DFT results

Formula & Symmetry & System & Theory & Remark & Result \\
\hline
polar orthorhombic Hf$_{0.5}$Zr$_{0.5}$O$_{2}$ (space group Pca2₁) & - & (001) film at +2% biaxial strain, one quasi-random Hf16Zr16O64 cell, uniform polarization reversal with the polar and spacer layers swapping roles & LDA & the same calculation in r2SCAN+rVV10 missed its lab check; real films switch at far lower fields & homogeneous-switching coercive field from the path's steepest slope, forward 37.1 MV/cm; intrinsic coercive field from max. dE/dP along the path, backward switching 34.2 MV/cm \\
gaseous SiCl3(NCO) & - & name: trichloro(isocyanato)silane & ωB97M-V//ωB97X-D3(BJ) & not checked against measurements & vertical ionization energy 11.60 eV; adiabatic ionisation energy 11.15 eV; adiabatic electron affinity 0.66 eV; negative-ion vertical detachment energy 2.87 eV \\
reaction between adsorbed H$_{2}$O and one oxygen adatom forming 2 surface-bound OH species on the (110) face of molybdenum & - & - & harmonic transition-state theory on rev-vdW-DF2 & this method missed its lab check on barriers; a lower minimum lies just before the saddle & log10 of the forward rate constant in s⁻¹ at 200 °C, per site at unit coverages 10.2; log10 of the forward rate constant in s⁻¹ at 300 °C, per site at unit coverages 10.5; log10 of the forward rate constant in s⁻¹ at 400 °C, per site at unit coverages 10.6 \\
free pair of neutral arsenic and silver atoms & - & lowest electronic state found & scalar-relativistic r²SCAN & the basis may hold a barely bound electron too tightly & energy of the next electron configuration found above the lowest at 0.35 Å separation 0.85 eV \\
gas-phase dissociative ionization e⁻ + SeMe(SMe) → SeMe⁺ + SMe + 2 e⁻ & - & - & ωB97M-V//ωB97X-D3(BJ) & not checked against measurements & reaction threshold energy from thermochemistry at 0 K 11.18 eV \\
GaF3(01-12) at its fivefold site & - & ligand transfer F* + SiCl4 → Cl* + SiFCl3, which hands Cl to a top Ga atom (originally bonded to 5 F), 2.01 nm² cell & RPBE//r²SCAN+rVV10 & r2SCAN+rVV10 missed its lab check on barriers; this method's largest rise lies between other states & energy barrier from the adsorbed state 0.52 eV; transition-state energy relative to the separated reactants 0.96 eV; energy barrier of the back reaction from the adsorbed products 0.43 eV; overall barrier including desorption (largest rise from any state to a later one) 1.13 eV \\
the reaction CH3O* → HCHO* + H* on Al-terminated Al3Ti(110) & - & - & rev-vdW-DF2 & this method missed its lab check & E$_{a}$ from the adsorbed reactant 1.44 eV \\
an isolated pair of neutral K and Mn atoms & - & lowest electronic state found, head-on collision, by centre-of-mass energy & scalar-relativistic ωB97M-V & not checked against measurements & distance of closest approach r$_{0}$ at E = 1000 eV 0.4872 angstrom; distance of closest approach r$_{0}$ at E = 3000 eV 0.3261 angstrom \\
amorphous indium gallium zinc oxide with an atomic ratio of In:Ga:Zn = 3:1:1 & - & H atom (neighbours In at 1.82 Å (which has 4 O), In at 1.93 Å (5 O); nearest O at 2.64 and 2.68 Å) at an O vacancy holding one H (charge +1; as H on metal; the missing O was bonded to 1 In and 3 Zn; nearest metals Zn at 2.0 Å, Zn at 2.1 Å, Zn at 2.4 Å, In at 2.5 Å and In at 3.0 Å) & LAK on r²SCAN geometries & such values missed their lab check, which had only other elements; a learned potential made the glass & NQCC C_Q for ²H 0.065 MHz; asymmetry parameter η of the electric field gradient tensor 0.24 \\
vacuum-separated ZrO$_{2}$ (110) slab containing 8 cation planes and constructed from the non-centrosymmetric orthorhombic structure (space group Pca2_1) & - & polar axis c, 2×1 cell, bare & r²SCAN+rVV10 & not checked against measurements & cation layer 1–2 spacing (surface layer = 1, avg. of both sides) 1.324 angstrom; cation layer 2–3 spacing (surface layer = 1, avg. of both sides) 2.216 angstrom; cation layer 3–4 spacing (surface layer = 1, avg. of both sides) 1.510 angstrom; cation layer 4–5 spacing (surface layer = 1, avg. of both sides) 2.123 angstrom \\
the gas-phase dissociative electron attachment e⁻ + GeMe2(vinyl) → GeMe(vinyl)⁻ + CH3 & - & - & CCSD(T)//ωB97X-D3(BJ) & not checked against measurements & reaction threshold energy from thermochemistry at 0 K 1.23 eV \\
O dangling bond (backed by one Si) near the interface of SiO2 on Si0.75Ge0.25(001) strained to Si & - & 5.3 Å into the amorphous SiO2 from interface 1, total charge 0, reaction: O-H + H′2 → O-H′ + HH′ & r²SCAN & one path at one site in one model; the reactants have a lower arrangement; the products have a lower arrangement; only H's modes are counted; the same calculation in HSE06 missed its lab check & ΔE$_{ZPE}$‡ (forward, H) -0.065 eV; ΔZPE of the forward barrier for D -0.046 eV; zero-point vibrational energy correction to the reverse activation barrier, ordinary hydrogen (¹H) -0.033 eV; zero-point energy correction to the reverse barrier for deuterium -0.023 eV; zero-point energy correction to the reaction energy, with hydrogen -0.032 eV; ZPE(final state) − ZPE(initial state), D isotope -0.023 eV \\
monoclinic hafnium oxide & - & selenium on the oxygen site (Se$_{\mathrm{O}}$), on the 4e site with 3 Hf + 1 O neighbours at a mean 2.19 Å & r²SCAN with HSE06 band edges & a charge may not be stable; the host's gap may be too narrow; the carriers probably lie mostly on the host's atoms & (0/2-) level relative to the valence band maximum 5.53 eV; (0/2-) level's depth below the conduction band minimum 0.16 eV \\
peracetic acid-mediated oxidation of the Ge–H bond of Ge(SiH$_{3}$)$_{2}$F-H (a molecular model of SiGe) in water & - & 3 further explicit waters, etchant at 1 mol/L, multistep oxidation & r²SCAN-D4/SMD//B3LYP-D4 & this method missed its lab check & relative Gibbs energy of the pre-reactive complex (25 °C, separated reactants as zero) 20.5 kJ mol⁻¹; Gibbs energy of the addition intermediate at 25 °C measured from the isolated reactants 22.0 kJ mol⁻¹; Gibbs energy of the second transition state relative to the separated reactants (Ge-O forms, H-O forms, Ge-H breaks and O-O breaks, 25 °C) 60.9 kJ/mol; ΔG of the product complex vs. separated reactants (25 °C) -361.2 kJ mol⁻¹ \\
L12 scandium trialuminide & Pm$\bar{3}$m, No. 221 & palladium on the aluminum site (Pd$_{\mathrm{Al}}$) & PBEsol & not checked against measurements & relaxation volume ΔV$_{rel}$ -1.6 Å³; (dE_f/dε_∥)_min over orientations, (001) biaxial strain, tension positive -11 meV/%; max. slope of formation energy vs. (001) in-plane biaxial tensile strain across orientational variants of the defect 28 meV/%; lowest slope of formation energy vs. tensile strain among defect orientations, uniaxial stress along [100] -5 meV/%; dE_f/dε for uniaxial stress ∥ [100] (ε > 0 in tension, max. over orientations) 27 meV/% \\
aqueous equilibrium HS⁻ ⇌ S²⁻ + H⁺ & - & ligand, in any protonation state: sulfide & r²SCAN-D4/SMD//B3LYP-D4 with 12 explicit outer waters & the method's mean absolute error on like measurements is 2.0 log units & −log K$_{a}$ at 25 °C 17.2 \\
near-interface Ge dangling bond backed by three Ge, GeO$_{2}$ on Ge(001) & - & 1.5 Å into the Ge from interface 2, total charge 0, reaction: Ge• + HF → Ge-F + H & r²SCAN+rVV10 & one path at one site in one model; the released atom ends up bonded, not free; more than one step, with one saddle converged; not checked against measurements & barrier height for the reverse reaction 0.58 eV \\
the gas-phase dissociative electron attachment e⁻ + SiH(vinyl) → Si(vinyl) + H⁻ & - & - & B2GP-PLYP-D3(BJ)//ωB97X-D3(BJ) & not checked against measurements & reaction threshold energy from thermochemistry at 0 K 2.66 eV \\
CuAu-ordered AlAs$_{2}$Ga & P$\bar{4}$m2, No. 115 & gold interstitial (Au$_{\mathrm{i}}$), an ordered alloy & DD-RSH-CAM & - & closest gold–arsenic distance, charge state +1 2.53 angstrom; closest gold–arsenic distance, charge state -1 2.42 angstrom \\
free pair of neutral argon and yttrium atoms & - & lowest electronic state found & scalar-relativistic r²SCAN & - & E(HOMO) at a distance of 3.25 Å -3.07 eV; E(HOMO) at a distance of 3.5 Å -3.12 eV \\
silicon & - & vacancy–lithium complex (v$_{\mathrm{Si}}$–Li$_{\mathrm{i}}$), charge +1, spin 1, about Cs symmetry, nucleus: Si with 3 Si at 2.32 to 2.36 Å and 1 Li at 2.54 Å, 4.26 Å from the atom with the most spin & DD-PBE0 on HSE06 geometries & the isotropic part lacks core polarization & ²⁹Si isotropic hyperfine coupling constant -42.7 MHz; anisotropic ²⁹Si hyperfine constant b (A∥ = a + 2b) -19.1 MHz \\
bare r-TiO$_{2}$(110) (r = rutile) & - & etch step CH3Cl(g) → CH3 (on 1 O) + Cl (on 1 Ti) (CH3Cl breaking its C-Cl bond), 1.15 nm² cell & rev-vdW-DF2//r²SCAN+rVV10 & not checked against measurements; sensitive to the slab's thickness & adsorption energy of the reactant in the initial state, negative when bound -0.60 eV; reaction energy from the separated reactants to the product -1.20 eV \\
PO$_{2}$⁻ formation by electron attachment to gas-phase PO$_{2}$Cl with loss of a neutral chlorine atom & - & - & ωB97M-V//ωB97X-D3(BJ) & not checked against measurements & reaction threshold energy from thermochemistry at 0 K 0.07 eV \\
zinc oxide & - & nitrogen–vacancy complex (N$_{\mathrm{O}}$–v$_{\mathrm{O}}$), charge +2, spin 1/2, about Cs symmetry, nucleus: O with 4 Zn at 1.94 to 1.97 Å, 3.29 Å from the atom with the most spin, mean of 2 alike & HSE06 & - & Fermi contact hyperfine coupling a$_{iso}$ of ¹⁷O -0.35 MHz; anisotropic ¹⁷O hyperfine coupling constant b (A∥ = a + 2b) -2.14 MHz; ¹⁷O C$_{Q}$ 0.33 MHz; η$_{Q}$ 0.71; local spin population from Voronoi analysis 0.010 electrons; p contribution to the site's PAW-sphere spin magnetisation 0.009 electrons \\